Computed values

Crystal & Theory & Remark & Result \\
\hline
Bi in Ag at 400 °C and −0.8 GPa & PBEsol & positive pressure is hydrostatic tension & E$_{bind}$(sol–vac) 0.275 eV; attempt frequency ν$_0$ 1.87 THz \\
Sb in Ag at 310 °C and +0.6 GPa & PBEsol & positive pressure is hydrostatic tension & E$_{bind}$(sol–vac) 0.219 eV; exchange activation energy 0.503 eV; Ω$_{rel}$ of the solute 6.74 Å^3 \\
solute Sb in host Cu (T = 350 °C) & VASP (PBE) & - & E$_{bind}$(sol–vac) 0.511 eV; exchange activation energy 0.443 eV; activation energy E$_a$ of the impurity diffusion coefficient 1.40 eV; log10 solute diff. coeff. (cm2/s) -13.35 \\
Nb in Cu at 565 °C and −1.5 GPa & our DFT code (LDA) & positive pressure is hydrostatic tension & E$_{bind}$(sol–vac) 0.199 eV; Ω$_{rel}$ of the solute 8.28 Å^3; attempt frequency ν$_0$ 5.53 THz; log10 solute diff. coeff. (cm2/s) -14.15 \\